Computed values

crystal	space group	case	method	remark	result
BaCaRuAlO6	F-43m	-	HSE06 hybrid DFT	not the ground state	total magnetic moment per atom 0.30 μB/atom
Fe<sub>3</sub>Co<sub>3</sub>Ni	No. 107	-2.4% biaxial strain in the (110) plane	DFT (PBEsol)	-	average DOS within approximately ±0.2 eV of the Fermi level 1.050 states/eV per atom; spin polarization near E<sub>F</sub> -35.60 %; maximum spin magnetic moment on a single atom 2.470 Bohr magnetons; E(ε) − E(0) 8.466 meV/atom; average in-plane normal stress (+ tensile, − compressive) -5.335 GPa
Ti<sub>2</sub>Co<sub>3</sub>Mg<sub>2</sub>	No. 160	-	DFT (PBEsol)	-	ΔH<sub>f</sub> 0.14 eV/atom
GaAl<sub>4</sub>P<sub>2</sub>As<sub>3</sub>	No. 160	+5.4% shear strain between [11-20] and [0001]	AK13	-	directional harmonic mean hole mass ⟨1/m<sub>h</sub>*⟩⁻¹ 0.344 m_0